Computed values

Formula  Symmetry  Case  Method  Remark  Electron effective mass m* [m_e]
Mg2CaHgO4  R3m, no. 160  -  vdW-DF  -  0.39
W4Se7Te  P3m1  +3% biaxial strain in the (0001) plane  GFN1-xTB (tight binding)  doubtful  0.74
Li2TaNbO6  R-3, no. 148  ε_biax = +2% in the (0001) plane  DFT-PBE  -  0.62
Ge5SiP6  -  2D sheet, biaxial in-plane strain ε = +2.4%  DFT-PBE  -  0.26
Cs6CdZnBr10  I-42m, no. 121  -  DFT-PBE  -  0.50
phosphorus triiodide  R-3, no. 148  -  rev-vdW-DF2  doubtful  0.71
B4PN3  P-43m  -  RPBE  -  0.36
yttrium orthoaluminate  R32, no. 155  uniaxial strain ∥ [1-100]: -1.2%  DFT-PBEsol  -  0.49
Sn3GeO4  P21, no. 4  ε_biax = -1% in the (010) plane  DFT-r2SCAN  -  0.36
YSc3Al3N7  R3m, no. 160  -  BLYP  doubtful: the gap is so narrow that the bands may be inverted  0.36
HfZr2SiO8  I-4, no. 82  -  GLLB-SC  doubtful  3.48
GaB5N3P3  P-6m2, no. 187  under 1.5 GPa pressure  rev-vdW-DF2  -  0.36
thallium lead iodide  Cmcm, no. 63  [001]–[100] shear strain: +3%  DFT (LDA)  -  0.35
Li3Te4TaO12  P1, no. 1  ε_biax = -1.5% in the (001) plane  DFT-PBE  -  1.37
Pb2HfTiO6  P4mm, no. 99  -  DFT-PBE  doubtful  0.87
PbSi2C3  Imm2  +2.4% uniaxial strain along [010]  PBEsol+D3(BJ)  -  0.27
Cd2ZnF6  Immm, no. 71  under 3 GPa pressure  DFT (LDA)  -  0.37
YSi2TaO8  I-4m2, no. 119  -  DFT (LDA)  -  1.85
Cu3AgCl4  P-43m, no. 215  -  DFT-r2SCAN  -  0.27
SnGeO2  -  sheet  WC  -  0.90
Na2H8AsPO10  Pm  at 3 GPa  DFT-r2SCAN  -  0.66
In4SeS3  P-3m1  +2% biaxial strain in the (0001) plane  PBE+D3(BJ)  -  0.08
Li2ZrMoO6  R3, no. 146  -  DFT-PBEsol  -  2.69
Na2MgMn3O8  R-3m, no. 166  -  DFT (LDA)  -  1.39